DFT results

Formula; Symmetry; Case; Theory; Remark; Principal ¹³⁹La hyperfine coupling of smallest magnitude [MHz]; Middle eigenvalue of the ¹³⁹La hyperfine interaction tensor (ordered by absolute value) [MHz]; Largest-magnitude principal value of the HFC tensor A(¹³⁹La) [MHz]
hexagonal lanthanum(III) oxide; P-3m1, #164; fluorine–zirconium complex (F_O–Zr_La), charge +1, spin 1/2, on the O site with 6 La at a mean 2.73 Å, about C1 symmetry, nucleus: La with 7 O at 2.31 to 2.80 Å, 3.73 Å from the atom with the most spin; HSE; "hardly checked against measurements for such a metal; the isotropic part lacks core polarization"; 47.7; 50.0; 51.2